## fluorinated m-HfO2(-111) (18.3 F/nm²), one impact of a neutral 25 eV Ar atom, incident along the normal, on a line that passes 1.14 Å from F 1.0 Å above the top and 1.30 Å from Hf 0.5 Å below the top, slab at 0 K
r2SCAN molecular dynamics results
remark: one trajectory, not a mean
max. Ar depth relative to the highest host atom (positive below, negative above): -0.43 Å
shortest distance reached between the projectile and any fluorine atom: 1.73 Å
shortest distance reached between the projectile and any hafnium atom: 2.01 Å
shortest distance reached between the projectile and any oxygen atom: 2.00 Å
highest single-atom oxygen recoil energy in the target: 1.40 eV
highest single-atom hafnium recoil energy in the target: 1.79 eV

## clean Si(100) surface with the p(2×2) buckled-dimer reconstruction, one impact of a neutral 50 eV Ar atom, incident at 75° from the normal, on a line that passes 1.56 Å from Si at the top and 1.55 Å from Si 0.7 Å below the top, slab at 0 K
r2SCAN molecular dynamics results
remark: one trajectory, not a mean
max. Ar depth relative to the highest host atom (positive below, negative above): -1.37 Å
shortest distance reached between the projectile and any silicon atom: 1.79 Å
highest single-atom silicon recoil energy in the target: 3.11 eV

## (0001) surface of graphite, one impact of a neutral 42 eV Ar atom, incident along the normal, aimed at a point 0.1 Å from the middle of the widest gap between the top atoms, on a line that passes 1.32 Å from C at the top and 1.36 Å from C at the top, slab at 0 K
r2SCAN molecular dynamics results
remark: one trajectory, not a mean
max. Ar depth relative to the highest host atom (positive below, negative above): -0.43 Å
shortest distance reached between the projectile and any carbon atom: 1.77 Å